Simulation summary

A (010)-oriented surface of orthorhombic Bi₃Ba₂ (Immm, no. 71) (t_film = 7.8 Å) was studied in PBEsol, where its specific surface energy equals 0.5 J/m2. A (100)-oriented surface of orthorhombic PtZrSi₂ (Pmn2₁, no. 31) (t_film = 8.1 Å) was studied in PET-MAD-S 1.6 (machine-learned potential), where its specific surface energy equals 1.5 J/m2.